Computed values

DFT-r2SCAN run on ZnY3 in Cmcm finished: yttrium 4d occupation number per atom = 2.1, yttrium 4d band centre (filled states only, Fermi level at zero) = -1.07 eV, zinc 3d occupation number per atom = 9.9, zinc 3d band centre (filled states only, Fermi level at zero) = -7.11 eV
r²SCAN+U run on FeTaO4 (iron orthotantalate) in P2/c finished: iron 3d occupation number per atom = 5.6, iron 3d band centre (filled states only, valence band top at zero) = -5.76 eV, tantalum 5d occupation number per atom = 2.3, tantalum 5d band centre (filled states only, valence band top at zero) = -3.83 eV, oxygen 2p occupation number per atom = 5.0, oxygen 2p band centre (filled states only, valence band top at zero) = -2.63 eV
DFT-r2SCAN run on AuTi3C2 in P63/mmc finished: titanium 3d occupation number per atom = 2.8, titanium 3d band centre (filled states only, Fermi level at zero) = -2.71 eV, gold 5d occupation number per atom = 9.6, gold 5d band centre (filled states only, Fermi level at zero) = -4.74 eV, carbon 2p occupation number per atom = 3.4, carbon 2p band centre (filled states only, Fermi level at zero) = -3.35 eV
r²SCAN+rVV10 run on C22H16Ag4N14O12 in P-1 finished: silver 4d occupation number per atom = 9.8, silver 4d band centre (filled states only, valence band top at zero) = -2.17 eV, carbon 2p occupation number per atom = 2.1, carbon 2p band centre (filled states only, valence band top at zero) = -5.95 eV, oxygen 2p occupation number per atom = 4.6, oxygen 2p band centre (filled states only, valence band top at zero) = -3.74 eV
DFT-r2SCAN run on Li2Ca3N6 in Pmma finished: nitrogen 2p occupation number per atom = 3.9, nitrogen 2p band centre (filled states only, Fermi level at zero) = -5.34 eV
DFT-r2SCAN run on CuAu7Ga2Sb2 in I4/mmm finished: copper 3d occupation number per atom = 9.8, copper 3d band centre (filled states only, Fermi level at zero) = -2.20 eV, gold 5d occupation number per atom = 9.6, gold 5d band centre (filled states only, Fermi level at zero) = -4.95 eV, gallium 4s occupation number per atom = 1.5, gallium 4s band centre (filled states only, Fermi level at zero) = -6.11 eV
DFT-r2SCAN run on ordered Hf0.25Ti0.75N in Cmmm finished: hafnium 5d occupation number per atom = 2.3, hafnium 5d band centre (filled states only, Fermi level at zero) = -5.16 eV, titanium 3d occupation number per atom = 2.5, titanium 3d band centre (filled states only, Fermi level at zero) = -3.85 eV, nitrogen 2p occupation number per atom = 4.2, nitrogen 2p band centre (filled states only, Fermi level at zero) = -5.57 eV
r²SCAN+U run on AmCrSr2O6 in P21/c finished: oxygen 2p occupation number per atom = 4.9, oxygen 2p band centre (filled states only, valence band top at zero) = -2.96 eV
DFT-r2SCAN run on Ac3YCs4O8 in R-3m finished: actinium 5f occupation number per atom = 0.5, actinium 5f band centre (filled states only, valence band top at zero) = -1.16 eV, oxygen 2p occupation number per atom = 4.9, oxygen 2p band centre (filled states only, valence band top at zero) = -1.16 eV
DFT-r2SCAN run on NbEuF6 in R-3m finished: fluorine 2p occupation number per atom = 5.5, fluorine 2p band centre (filled states only, valence band top at zero) = -7.14 eV
DFT-r2SCAN run on Ba5Sb2O11 in C2/c finished: barium 5p occupation number per atom = 5.9, barium 5p band centre (filled states only, valence band top at zero) = -11.40 eV, antimony 5s occupation number per atom = 0.7, antimony 5s band centre (filled states only, valence band top at zero) = -7.91 eV, antimony 5p occupation number per atom = 1.1, antimony 5p band centre (filled states only, valence band top at zero) = -4.64 eV
DFT-r2SCAN run on CuRhNi2Sc4 in R-3m finished: scandium 3d occupation number per atom = 1.9, scandium 3d band centre (filled states only, Fermi level at zero) = -2.22 eV, nickel 3d occupation number per atom = 8.9, nickel 3d band centre (filled states only, Fermi level at zero) = -2.00 eV, rhodium 4d occupation number per atom = 8.4, rhodium 4d band centre (filled states only, Fermi level at zero) = -2.94 eV
r²SCAN+rVV10 run on ZnPtBa2 in R3m finished: barium 5p occupation number per atom = 6.0, barium 5p band centre (filled states only, Fermi level at zero) = -14.24 eV, platinum 5d occupation number per atom = 9.5, platinum 5d band centre (filled states only, Fermi level at zero) = -3.08 eV, zinc 3d occupation number per atom = 10, zinc 3d band centre (filled states only, Fermi level at zero) = -7.47 eV
r²SCAN+rVV10 run on MoS2 in P-6m2 finished: molybdenum 4d occupation number per atom = 5.1, molybdenum 4d band centre (filled states only, valence band top at zero) = -3.63 eV, sulfur 3p occupation number per atom = 4.3, sulfur 3p band centre (filled states only, valence band top at zero) = -3.86 eV
r²SCAN+rVV10 run on C5H12BaCl2O11P2 in C2/m finished: phosphorus 3p occupation number per atom = 1.4, phosphorus 3p band centre (filled states only, valence band top at zero) = -5.39 eV, oxygen 2p occupation number per atom = 4.9, oxygen 2p band centre (filled states only, valence band top at zero) = -2.85 eV, chlorine 3p occupation number per atom = 5.1, chlorine 3p band centre (filled states only, valence band top at zero) = -2.34 eV
r²SCAN+U run on CuMnNp2O8 in P-1 finished: copper 3d occupation number per atom = 9.2, copper 3d band centre (filled states only, valence band top at zero) = -2.23 eV, manganese 3d occupation number per atom = 4.9, manganese 3d band centre (filled states only, valence band top at zero) = -4.00 eV, neptunium 6d occupation number per atom = 1.5, neptunium 6d band centre (filled states only, valence band top at zero) = -4.20 eV
r²SCAN+rVV10 run on Y4LaAs5 in C2/m finished: lanthanum 5d occupation number per atom = 2.0, lanthanum 4f occupation number per atom = 0.2, lanthanum 4f band centre (filled states only, Fermi level at zero) = -1.51 eV, yttrium 4d occupation number per atom = 1.9, arsenic 4s occupation number per atom = 1.5, arsenic 4s band centre (filled states only, Fermi level at zero) = -10.15 eV
DFT-r2SCAN run on Ga3Pt4Sr2Sb in P-4m2 finished: platinum 5d occupation number per atom = 9.1, platinum 5d band centre (filled states only, Fermi level at zero) = -3.49 eV, gallium 4s occupation number per atom = 1.4, gallium 4s band centre (filled states only, Fermi level at zero) = -6.71 eV, gallium 4p occupation number per atom = 2.3, gallium 4p band centre (filled states only, Fermi level at zero) = -3.35 eV
r²SCAN+rVV10 run on EuCuCmTe3 in Cmcm finished: europium 5d occupation number per atom = 1.4, europium 4f occupation number per atom = 7.0, europium 4f band centre (filled states only, valence band top at zero) = -0.11 eV, copper 3d occupation number per atom = 9.8, copper 3d band centre (filled states only, valence band top at zero) = -2.88 eV, number of electrons in occupied 6d states per curium atom = 2.1
DFT-r2SCAN run on LaAgSi in P63mc finished: lanthanum 5d occupation number per atom = 2.0, lanthanum 5d band centre (filled states only, Fermi level at zero) = -2.57 eV, lanthanum 4f occupation number per atom = 0.2, lanthanum 4f band centre (filled states only, Fermi level at zero) = -1.79 eV, silver 4d occupation number per atom = 9.7, silver 4d band centre (filled states only, Fermi level at zero) = -5.56 eV
r²SCAN+rVV10 run on ThIn2Cl6 in P21/c finished: chlorine 3p occupation number per atom = 5.3, chlorine 3p band centre (filled states only, valence band top at zero) = -2.51 eV
DFT-r2SCAN run on TaTi4Hf3N8 in R-3m finished: nitrogen 2p occupation number per atom = 4.2, nitrogen 2p band centre (filled states only, Fermi level at zero) = -5.82 eV
DFT-r2SCAN run on Ti4RhS8 in C2/m finished: rhodium 4d occupation number per atom = 7.9, rhodium 4d band centre (filled states only, Fermi level at zero) = -3.09 eV, titanium 3d occupation number per atom = 2.7, titanium 3d band centre (filled states only, Fermi level at zero) = -3.36 eV, sulfur 3p occupation number per atom = 4.5, sulfur 3p band centre (filled states only, Fermi level at zero) = -3.91 eV
DFT-r2SCAN run on K2PbSe2O6 in R-3m finished: potassium 3p occupation number per atom = 6.0, potassium 3p band centre (filled states only, valence band top at zero) = -12.48 eV, lead 6s occupation number per atom = 1.9, lead 6s band centre (filled states only, valence band top at zero) = -5.63 eV, lead 6p occupation number per atom = 0.9, lead 6p band centre (filled states only, valence band top at zero) = -3.71 eV